Calculations on V₄TiZrSi₁₂ (P2, monoclinic) (sheared by +2.25% between the [100] and [010] axes) with r²SCAN yield a density of states within about 0.4 eV of the Fermi level of 0.336 states/eV per atom, an energy relative to the unstrained cell of 2.638 meV/atom and a shear stress of 2.815 GPa.
With SevenNet-0+D3(BJ) (machine-learned potential), we obtain for SnCdMg₂O₄ (Pm, monoclinic) a formation energy of -1.86 eV per atom.
Calculations on CsCl-type ZnLa (Pm-3m, cubic) with WC yield a density of states within about 0.2 eV of the Fermi level of 1.069 states/eV per atom, a mean Fermi velocity of 4.042 10⁵ m/s, a Drude plasma energy (mean over directions) of 4.716 eV and a resistivity times mean free path, ρλ (mean over directions) of 11.56 10⁻¹⁶ Ω m².
With AM05, we obtain for AlFeBi₂O₆ (C2/m, monoclinic) (remark: doubtful) a largest spin moment on one atom of 2.274 μB.
Calculations on MnCoPd3Ni3 (Pmm2) with SevenNet-l3i5 (machine-learned potential) yield a bulk modulus of 158 GPa.
With PET-MAD-S 1.6 (machine-learned potential), we obtain for B2NP (R3m) (+2% biaxial strain in the (0001) plane, other dimensions held) (remark: without LO-TO splitting) a highest zone-center phonon of 991 cm⁻¹.
With PET-OMat-S (machine-learned potential), we obtain for Al4AsSb3 (Cm) (+1.5% biaxial strain in the (010) plane, other dimensions held) an energy relative to the unstrained cell of 4.840 meV/atom and a mean in-plane stress, positive in tension of 1.780 GPa.
Calculations on Nb₂ZrHfO₈ (P-4m2, tetragonal) (-1.5% (001) biaxial strain) with WC (remark: doubtful) yield a density of states within about 0.4 eV of the Fermi level of 0.528 states/eV per atom.